First-principles data

formula & space group & case & method & remark & result \\
\hline
BiInSb2Se6 & Cm & sheet, 2 layers & SCAN+rVV10 & doubtful & electron affinity 4.72 eV \\
Sb2H8IBr & P4mm & - & HSE06+D3 & - & energy of mixing from SbH4Br and SbH4I in the P4/nmm structure 4.459 meV/atom; Poisson's ratio (Hill average) 0.302 \\
MoVPt2Se8 & P2 & - & r²SCAN+rVV10 & doubtful & volume 21.6 Å³/atom \\
Sc3ZrSn2 & P-4m2 & Nb substituting for Zr, 1 in 4 & r²SCAN+D3(BJ)-ATM & - & substitution energy 0.51 eV \\
BaPd2Ga & R-3m & (11-20) surface, 6.6 Å film & HSE06 & doubtful: it includes the strain energy of another functional's geometry & surface energy 0.79 J/m2 \\
LiCrBr4 & P2/m & free-standing 2D crystal, 2 ML & rVV10 & - & electron affinity 5.40 eV \\
W2Mo5 & I4/mmm & - & PET-MAD-S 1.6 (machine-learned potential) & - & volume 15.9 Å³/atom \\
Nb2V3Al & R-3m & neutral Nb vacancy, 24-atom cell & HSE06 & - & density of states within about 0.4 eV of the Fermi level 0.750 states/eV per atom \\
Zr2AsN & - & (110)-cut slab, ~8 Å thick ({100} of the parent cubic lattice), outermost As replaced by P & r2SCAN & - & work function 3.22 eV \\
LiBa3Ta2O9 & P-3m1 & Zr atom occupying a Ta lattice site (Zr_{Ta}), 1 out of 6 & PBEsol & - & substitution energy 1.85 eV \\
Ti4Ta3NbC8 & P-1 & S atom occupying a C lattice site (S_{C}) (site 4 of 4), 1 out of 16 & PBEsol & - & substitution energy 0.56 eV \\
AuCu & I41/amd & (100) surface, 11.3 Å film & rev-vdW-DF2 & - & work function 5.00 eV \\
HfZr4CN4 & Imm2 & (010) surface, 9.1 Å film & HSE03 & - & density of states within about 0.2 eV of the Fermi level 0.273 states/eV per atom \\
Ba2MgZn3Ga4 & P-4m2 & - & r2SCAN & - & lattice constant a 4.501 Å; lattice constant c 11.28 Å \\
Ag5Al7 & Pm & - & GAM & doubtful: it relaxed to a cell whose proportions differ from the given one's by over 8% & density of states within about 0.4 eV of the Fermi level 0.358 states/eV per atom \\
NbTa4Mo & P-1 & - & PBEsol & - & theoretical band gap 0.00 eV \\